compound & symmetry & case & functional & remark & result \\
\hline
TaRu2RhAl2 & P4mm, no. 99 & neutral Ru vacancy (V_Ru) (site 4 of 4), 48-atom simulation cell & r2SCAN meta-GGA & - & average outward displacement of the defect's nearest neighbors 0.015 Å; largest displacement magnitude among host-lattice atoms 0.056 Å \\
L10 TaIr(110) slab & - & t_film = 4.0 Å & mBEEF & - & electron work function 4.50 eV \\
Ti4Nb3(110) slab & I4/mmm, no. 139 & t_film = 11.5 Å & r2SCAN meta-GGA & - & surface energy γ 2.01 J m⁻² \\
Ga2S2Te & I41md, no. 109 & Bi at the S position (Bi_S), 1 of 16 replaced & r2SCAN meta-GGA & - & total spin moment per cell 1 μB; largest atomic spin magnetic moment 0.149 μB \\
NaPdO6I & P312, no. 149 & S at the O position (S_O), 5.56% S substitution & HSE06 hybrid DFT & - & calculated largest energy gap near the Fermi level 2.530 eV; calculated energy separation between the highest filled and lowest empty states 2.530 eV \\
Cu2GeSeTe2(100) slab & Imm2, no. 44 & t_film = 4.2 Å & HSE12s & doubtful: this k-mesh is coarse for a metal & electron affinity (EA) 3.86 eV \\
Al2Se2Te & I41md, no. 109 & - & HSE06 hybrid DFT & - & V/N 28.9 Å³ per atom \\
Cr4AlTe8(001) slab & F-43m, no. 216 & t_film = 11.1 Å & HSE06 hybrid DFT & doubtful: this k-mesh is coarse for a metal & electron work function 5.48 eV \\
Ga3FeN4 & P-43m & - & HSE06 hybrid DFT & not the ground state; doubtful: it includes the strain energy of another functional's geometry & ΔE_mix vs. F-43m GaN and F-43m FeN -117.7 meV per atom \\
FeCo7 & P-6m2, no. 187 & - & HSE06 hybrid DFT & - & electronic DOS in a window of about ±0.2 eV centered on the Fermi energy 0.385 states/eV per atom; spin polarisation in the vicinity of the Fermi level -48.93 %; largest atomic spin magnetic moment 3.034 μB \\
Ca2SiTe2Se2 & Cmmm, no. 65 & - & DFT (PBEsol) & - & V/N 30.0 Å³ per atom \\
Be4Hg2Zn2Te5Se3 & Cm, no. 8 & - & MACE-MPA-0+D3(BJ) (machine-learned potential) & - & ΔEf -0.31 eV/atom \\
Zr2Sn3S3Se7 & P1 & - & B1WC & doubtful & calculated largest energy gap near the Fermi level 0.701 eV; calculated energy separation between the highest filled and lowest empty states 0.701 eV \\
HfNb2Al2 & P4/mbm, no. 127 & Hg at the Al position (Hg_Al), 1 of 12 replaced & rVV10 & doubtful: it includes the strain energy of another functional's geometry & substitution energy E_sub 2.09 eV \\
Ni2Al2Se5 & P-3m1, no. 164 & 2D form, 2L & DFT-LDA & not the ground state; doubtful & electron work function 4.17 eV \\
Al3N2As & P3m1 & neutral As vacancy (site 2 of 2), 48-atom cell, from the pure elements & DFT (PBEsol) & - & energy of formation -0.84 eV \\